Calculated properties

LaTiPt2Zn (space group I-4m2), +2.25% biaxial strain in the (100) plane, other dimensions held by OFR2 => electronic DOS in a window of about ±0.2 eV centered on the Fermi energy 1.107 states/eV per atom
ZrAl3-type Pd3In (space group I4/mmm), +2% biaxial strain in the (100) plane by MS2 (remark: doubtful: the average over energy may be far from the value at the Fermi level itself, and can even change the other way) => electronic DOS in a window of about ±0.2 eV centered on the Fermi energy 0.489 states/eV per atom
Y2PtN2 (space group I4/mmm) by OFR2 => electronic DOS in a window of about ±0.2 eV centered on the Fermi energy 0.116 states/eV per atom
YNiSi (space group P4/nmm) by revTPSS => electronic DOS in a window of about ±0.2 eV centered on the Fermi energy 0.865 states/eV per atom
Mg2Sc2Cu (space group I4/mmm), -1.5% uniaxial strain along [100], other dimensions held by DFT-HSE06 => electronic DOS in a window of about ±0.2 eV centered on the Fermi energy 0.412 states/eV per atom
NbSiAs (space group P4/nmm), -2% biaxial strain in the (110) plane by DFT (LDA) => electronic DOS in a window of about ±0.2 eV centered on the Fermi energy 0.200 states/eV per atom
SrOsIrSe6 (space group P312) by DFT-r2SCAN (remark: doubtful: it relaxed to a cell whose proportions differ from the given one's by over 8%) => electronic DOS in a window of about ±0.2 eV centered on the Fermi energy 0.731 states/eV per atom
In2SbTe (space group P4/mmm) by rSCAN => electronic DOS in a window of about ±0.2 eV centered on the Fermi energy 0.312 states/eV per atom, average band velocity magnitude at EF 10.28 10⁵ m/s
Zr2C (space group P-3m1), on the lattice of Ta2C by HSEsol => electronic DOS in a window of about ±0.2 eV centered on the Fermi energy 0.427 states/eV per atom, average band velocity magnitude at EF 4.128 10⁵ m/s
InCu3O2 (space group R-3m), at 15 GPa by OFR2 => electronic DOS in a window of about ±0.2 eV centered on the Fermi energy 0.156 states/eV per atom
ScHfRuFe (space group F-43m) by rSCAN => electronic DOS in a window of about ±0.2 eV centered on the Fermi energy 0.671 states/eV per atom, average band velocity magnitude at EF 4.555 10⁵ m/s
ZrMgSi (space group P-6m2), on the lattice of ZrZnSi by AM05 => electronic DOS in a window of about ±0.2 eV centered on the Fermi energy 0.181 states/eV per atom, average band velocity magnitude at EF 4.602 10⁵ m/s
Sc3TiRh2 (space group P4mm) by optB88-vdW => electronic DOS in a window of about ±0.2 eV centered on the Fermi energy 1.401 states/eV per atom
Pb3HgTe4 (space group R3m), on the lattice of Cd3HgTe4 by DFT-PBEsol (remark: doubtful) => electronic DOS in a window of about ±0.2 eV centered on the Fermi energy 0.303 states/eV per atom
Ti2Co3 (space group I4/mmm), on the lattice of Fe2Co3 by DFT-PBEsol => electronic DOS in a window of about ±0.2 eV centered on the Fermi energy 0.865 states/eV per atom, near-EF spin polarization -24.42 %, largest local magnetic moment (spin contribution) 0.562 Bohr magnetons
VMo2 (space group Cmcm) by DFT-r2SCAN => electronic DOS in a window of about ±0.2 eV centered on the Fermi energy 0.539 states/eV per atom, free-carrier plasma energy averaged over all directions 7.047 eV, orientationally averaged ρλ figure of merit 7.449 10⁻¹⁶ Ω m²
LaRhIn5 (space group P4/mmm) by SCAN => electronic DOS in a window of about ±0.2 eV centered on the Fermi energy 0.312 states/eV per atom
MgSn5 (space group P-62m), +1.5% uniaxial strain along [0001] by optB88-vdW => electronic DOS in a window of about ±0.2 eV centered on the Fermi energy 0.536 states/eV per atom, tension-positive uniaxial stress 0.698 GPa
TiPtTe4 (space group P-3m1) by r2SCAN+D3(BJ)-ATM => electronic DOS in a window of about ±0.2 eV centered on the Fermi energy 0.410 states/eV per atom
Au5Pb (space group R32) by AM05 => electronic DOS in a window of about ±0.2 eV centered on the Fermi energy 0.280 states/eV per atom
La6Al2O (space group Fm-3m), +0.75% uniaxial strain along [110] by WC => electronic DOS in a window of about ±0.2 eV centered on the Fermi energy 1.049 states/eV per atom
ScHfAl (space group P4/nmm) by SOGGA => electronic DOS in a window of about ±0.2 eV centered on the Fermi energy 0.889 states/eV per atom
Ag4Pd4Ge (space group I4/mmm) by PBEsol+SOC => electronic DOS in a window of about ±0.2 eV centered on the Fermi energy 0.403 states/eV per atom
NiGe (space group P4/nmm), -3% biaxial strain in the (110) plane by DFT-r2SCAN => electronic DOS in a window of about ±0.2 eV centered on the Fermi energy 0.302 states/eV per atom, average band velocity magnitude at EF 5.887 10⁵ m/s, strain energy 29.89 meV/atom, mean in-plane stress σ∥ (positive = tensile) -13.23 GPa
TaIr (space group Cmmm) by optB86b-vdW => electronic DOS in a window of about ±0.2 eV centered on the Fermi energy 0.761 states/eV per atom, average band velocity magnitude at EF 4.684 10⁵ m/s
TiCu3S4 (space group P-43m) by SOGGA (remark: doubtful: the average over energy may be far from the value at the Fermi level itself, and can even change the other way) => electronic DOS in a window of about ±0.2 eV centered on the Fermi energy 0.948 states/eV per atom
Sr2PtZn (space group R3m) by HSEsol => electronic DOS in a window of about ±0.2 eV centered on the Fermi energy 0.507 states/eV per atom, average band velocity magnitude at EF 5.854 10⁵ m/s
MgScCu2 (space group Fm-3m), +2% biaxial strain in the (111) plane, other dimensions held by DFT (LDA) => electronic DOS in a window of about ±0.2 eV centered on the Fermi energy 0.749 states/eV per atom, average band velocity magnitude at EF 4.605 10⁵ m/s
Sr5Mg (space group P-6m2) by DFT-PBEsol => electronic DOS in a window of about ±0.2 eV centered on the Fermi energy 1.244 states/eV per atom, free-carrier plasma energy averaged over all directions 1.992 eV, Drude plasma frequency for light polarized in the basal plane 1.903 eV, ωp ∥ c 2.161 eV, orientationally averaged ρλ figure of merit 35.27 10⁻¹⁶ Ω m², basal-plane resistivity scaling figure of merit (ρ0λ) 39.74 10⁻¹⁶ Ω m²
TiRuPt (space group P6_3/mmc) by DFT (LDA) => electronic DOS in a window of about ±0.2 eV centered on the Fermi energy 0.611 states/eV per atom
Ni4Au (space group C2/m) by DFT-r2SCAN => electronic DOS in a window of about ±0.2 eV centered on the Fermi energy 1.142 states/eV per atom, near-EF spin polarization -74.80 %, largest local magnetic moment (spin contribution) 0.829 Bohr magnetons
Sc3PtIn2 (space group P4/mmm) by DFT-PBEsol (remark: doubtful) => electronic DOS in a window of about ±0.2 eV centered on the Fermi energy 0.630 states/eV per atom